Calculated properties

DFT-r2SCAN run on Cs4Rb2Zn2O5 [C2/m, No. 12] finished: formation energy per atom = -1.37 eV atom⁻¹
DFT-r2SCAN run on NaRaIrH6 [F-43m, No. 216] finished: formation energy per atom = -0.58 eV atom⁻¹
DFT-r2SCAN run on La3Ir4Ga2 [C2/m] finished: formation energy per atom = -0.76 eV atom⁻¹
DFT-r2SCAN run on ordered Ba0.5Ca1.5Ga [Cmmm, No. 65] finished: formation energy per atom = -0.23 eV atom⁻¹
DFT-r2SCAN run on ZrZn3 [Pmmn, No. 59] finished: formation energy per atom = -0.30 eV atom⁻¹
DFT-r2SCAN run on BiSc4N3 [P63/mmc, No. 194] finished: formation energy per atom = -1.72 eV atom⁻¹
DFT-r2SCAN run on Pr2SmN3 [P-3m1] finished: formation energy per atom = -1.57 eV atom⁻¹
DFT-r2SCAN run on Ni5Rh4Ir [C2/m] finished: formation energy per atom = 0.03 eV atom⁻¹
DFT-r2SCAN run on CdPd2PtO6 [Cmmm, No. 65] finished: formation energy per atom = -0.77 eV atom⁻¹
DFT-r2SCAN run on Sr4AlSn3 [Pmm2, No. 25] finished: formation energy per atom = -0.68 eV atom⁻¹
DFT-r2SCAN run on Ag6Au3Sn [P21/m, No. 11] finished: formation energy per atom = -0.02 eV atom⁻¹
r2SCAN+rVV10 run on Co3PdTe8 [C2/m, No. 12] finished: formation energy per atom = -0.22 eV atom⁻¹